Simulation summary

intermetallic Hf3Ga2 (P4/mbm), +1% (001) biaxial strain by HSE => calculated band gap 0.00 eV
intermetallic MgYNi4 (F-43m), -2% [110] uniaxial strain by PET-OMat-S (machine-learned potential) => volume 14.1 Å³ per atom